DFT results

HfSiTi (space group #46) / PET-OMat-S (machine-learned potential) / lowest zone-center optical phonon frequency (negative if imaginary): 116.2 cm-1
As2Bi4Se3 (space group #164), under uniaxial strain of -3% in the [1-100] direction / rVV10 / lowest zone-center optical phonon frequency (negative if imaginary): -29.90 cm-1